Computed values

Formula, Space group, System, Method, Remark, ΔHf [eV atom⁻¹]
monoclinic ordered In₀.₂₅Al₀.₁₂₅Ga₀.₆₂₅P₀.₇₅Sb₀.₂₅, Pm, -, DFT (PBEsol), -, -0.22
rhombohedral MoScO₂, R3̄m, -, r²SCAN+rVV10, -, -2.35
rhombohedral AlIrF₆, R3̄, -, PET-MAD-S 1.6 (machine-learned potential), -, -2.64
tetragonal Nb₅Te₄, I4/m, -, MS1, doubtful: it includes the strain energy of another functional's geometry, -0.44
rhombohedral RuSr₄O₆, R3̄c, -, SevenNet-l3i5 (machine-learned potential), -, -2.31
Ca2ZrSnPN3, Pm, -, r2SCAN meta-GGA, -, -0.94
orthorhombic ordered Ti₂PtSi₀.₅Ge₁.₅, Amm2, -, PET-MAD-S 1.6 (machine-learned potential), -, -0.76
Mg4ZrAg5, P4/mmm, -, DFT (PBEsol), -, -0.21
orthorhombic ordered Sr₂CuO₂Br₀.₅Cl₀.₅I, Amm2, -, r2SCAN meta-GGA, -, -2.17
tetragonal MoV₃Ta₈, I4mm, -, DFT (PBEsol), -, -0.01
orthorhombic NbLi₃O₄, Pmn2₁, -, SevenNet-0 (machine-learned potential), -, -2.40
orthorhombic Hf₄Cu₄Ge₂Si₂Bi₃Sb, Fmm2, -, DFT-LDA, doubtful: it includes the strain energy of another functional's geometry, -0.14
trigonal VMnRbBr₆, P312, -, PET-OMat-S (machine-learned potential), -, -1.21
monoclinic NiPt₂Zr₃, P2₁/m, -, r2SCAN meta-GGA, -, -0.95
monoclinic ordered Mg₀.₂Cd₀.₄Zn₀.₄S, Cm, -, DFT (PBEsol), -, -0.86
Ni4InSn6, I-42m, -, optB86b-vdW, doubtful: it includes the strain energy of another functional's geometry, -0.15
monoclinic AgPd₈Te₂, C2/m, -, PET-MAD-S 1.6 (machine-learned potential), -, -0.20
orthorhombic ordered BaInAs₀.₅P₀.₅, Pmn2₁, -, r2SCAN meta-GGA, -, -0.98
trigonal Nb₂CSe₂, P3̄m1, "isolated sheet, 1 ML", vdW-DF-C09, -, -0.84
orthorhombic Co₄Ta₂HfGe₂Si₂, Immm, -, PET-OMat-S (machine-learned potential), -, -0.59
hexagonal CaSb, P6₃/mmc, -, HSE06 hybrid DFT, doubtful: it includes the strain energy of another functional's geometry, -1.01
Zr2MoGe2, P4/mbm, -, r2SCAN meta-GGA, -, -0.75
hexagonal NbTe₂, P6̄m2, -, r²SCAN+D3(BJ), -, -0.52
orthorhombic WTa₅, Cmmm, -, PET-OMat-S (machine-learned potential), -, -0.03